Ba$_2$LaCu$_2$CoO$_7$ in Ima2, orthorhombic | r2SCAN | density ρ 6.29 g cm⁻³ | energy relative to the most stable decomposition products 3 meV/atom | cohesive energy E$_c$ 5.25 eV per atom | density of states at the Fermi level 0.25 per eV per atom
Ni$_{16}$Ti$_7$RuO$_{32}$ in P$\bar{4}$3m, cubic | HSE06 | density ρ 5.41 g cm⁻³ | energy relative to the most stable decomposition products 28 meV/atom
TiTa$_2$C$_3$ in Immm, orthorhombic | r2SCAN | density ρ 11.42 g cm⁻³ | energy relative to the most stable decomposition products -3 meV/atom | cohesive energy E$_c$ 8.06 eV per atom | density of states at the Fermi level 0.29 per eV per atom
Sr$_5$Cr$_5$O$_{14}$ in R$\bar{3}$m, rhombohedral | r2SCAN | density ρ 5.10 g cm⁻³ | energy relative to the most stable decomposition products 9 meV/atom | cohesive energy E$_c$ 5.47 eV per atom | density of states at the Fermi level 0.41 per eV per atom